[LDA] ordered Ta₁.₅Nb₁.₅PN₂ (space group P1): formation energy referenced to the C2 phases of TaNbP₂ and TaNbN₂ = 312.9 meV/atom